Calculated properties

* undercoordinated Si atom with three O neighbours near the interface of 4H-SiC/SiO2 on the polar faces of the 4H-SiC, 4.6 Å into the amorphous SiO2 from interface 1, the Si face, (0001), of 4H-SiC against SiO2, total charge +1, reaction: Si-H → bare Si + H on a nearby anion: HSE06 (remark: one path at one site in one model; the products have a lower arrangement; this method missed its lab check) energy of the final state relative to the neutral passivated site alone and a hole at the valence edge of 4H-SiC 1.90 eV